Computed values

[HISS] interstitial H near the interface of amorphous HfO2 on amorphous Al2O3, 0.8 Å into the amorphous Al2O3 from interface 2, bonded to 1 O at charge +1, bonded to 2 Hf at charge -1 (remark: one site in one model; a metastable level in HSE06; the H stays a proton, with its electrons on the stack's own atoms; not converged with the cell's size; a charge may be bound only by the small cell; the same calculation in HSE06 missed its lab check): transition level above valence band of amorphous HfO2 (0/-1) = 2.25 eV
[r2SCAN] extra O atom at an interstitial site near the amorphous HfO₂/amorphous SiO₂ interface, amorphous SiO₂ side of interface 2, depth 0.7 Å, bound to 1 Hf and 1 Si in the 0 charge state, 2 Hf and 1 Si in the -2 state (remark: one site in one model; a metastable level in HSE06; the defect moves or rebonds away from this site; its depth differs with its charge; the same calculation in HSE06 missed its lab check): transition level above valence band of amorphous HfO2 (0/-1) = 1.17 eV